| Compound | System | Method | Remark | Thermochemical threshold energy at 0 K [eV] |
|---|---|---|---|---|
| the gas-phase dissociative electron attachment e⁻ + In(OAc)2 → In(OAc) + OAc⁻ | - | ωB97M-V//ωB97X-D3(BJ) | not checked against measurements | -1.05 |
| the gas-phase dissociative electron attachment e⁻ + SnF3(NH2) → SnF2(NH2) + F⁻ | - | PBE0-D3(BJ)//ωB97X-D3(BJ) | not checked against measurements | 1.25 |
| the gas-phase dissociative ionization e⁻ + NsBu2 → CH3CH2CH(CH3)NC(CH3)CH2CH3⁺ + H + 2 e⁻ | parent molecule: di-sec-butylaminyl radical | ωB97M-V//ωB97X-D3(BJ) | not checked against measurements | 9.19 |
| gas-phase ion-pair formation e⁻ + ReO3Me → ReO2Me⁺ + O⁻ + e⁻ | - | r2SCAN-D4//ωB97X-D3(BJ) | not checked against measurements | 14.14 |
| dissociative electron ionisation of an isolated O2CH molecule giving neutral CO2, H⁺ and 2 outgoing electrons | parent molecule: the neutral radical of the formato ligand | CCSD(T)//ωB97X-D3(BJ) | not checked against measurements | 12.97 |
| dissociative electron ionisation of an isolated AlF2I molecule giving neutral AlFI, F⁺ and 2 outgoing electrons | - | PBE0-D3(BJ)//ωB97X-D3(BJ) | not checked against measurements | 23.70 |
| electron-attachment-induced CF3 loss from gas-phase BH2(CF3) giving BH2⁻ | - | CCSD(T)//ωB97X-D3(BJ) | not checked against measurements; a ground state's spin is unsure | 4.16 |
| loss of Cl⁻ from BCl2(NH3) on gas-phase electron attachment to leave neutral BCl(NH3) | - | B2GP-PLYP-D3(BJ)//ωB97X-D3(BJ) | not checked against measurements | 0.84 |
| the gas-phase dissociative electron attachment e⁻ + GaMe2F → GaMe2⁻ + F | - | PBE0-D3(BJ)//ωB97X-D3(BJ) | not checked against measurements | 4.78 |
| gas-phase ion-pair formation e⁻ + SiMe(OH) → Si(OH)⁺ + CH3⁻ + e⁻ | - | B2GP-PLYP-D3(BJ)//ωB97X-D3(BJ) | not checked against measurements | 9.71 |
| H⁻ + CBrI⁺ ion-pair channel of gas-phase CHBrI under electron impact | - | CCSD(T)//ωB97X-D3(BJ) | not checked against measurements | 11.49 |
| the gas-phase ion-pair formation e⁻ + IrO2Br2 → IrO2Br⁺ + Br⁻ + e⁻ | - | ωB97M-V//ωB97X-D3(BJ) | not checked against measurements | 7.85 |
| gas-phase dissociative electron attachment e⁻ + Htfac → tfac⁻ + H | parent molecule: trifluoroacetylacetone (enol), tfac: the neutral radical of the trifluoroacetylacetonato ligand | PBE0-D3(BJ)//ωB97X-D3(BJ) | not checked against measurements | 0.60 |
| electron-attachment-induced NH2 loss from gas-phase SnF2(NH2)2 giving SnF2(NH2)⁻ | - | B2GP-PLYP-D3(BJ)//ωB97X-D3(BJ) | not checked against measurements | -0.20 |
| dissociative electron attachment to gas-phase SeHCl yielding SeH⁻ + Cl | - | CCSD(T)//ωB97X-D3(BJ) | not checked against measurements | 0.33 |
| gas-phase ion-pair formation e⁻ + InEt2 → InEt⁺ + C2H5⁻ + e⁻ | - | CCSD(T)//ωB97X-D3(BJ) | not checked against measurements | 8.11 |